Simulation summary

| compound | space group | case | functional | remark | nuclear quadrupole coupling constant of ⁵⁵Mn [MHz] |
|---|---|---|---|---|---|
| wurtzite GaN | P63mc | As on N's site next to Mn on Ga's site, charge +1, spin 3/2, about Cs symmetry, nucleus: Mn with 3 N at 1.89 to 1.90 Å and 1 As at 2.28 Å, part of the defect and with the most spin | r²SCAN on HSE06 geometries | not checked against measurements | -76.1 |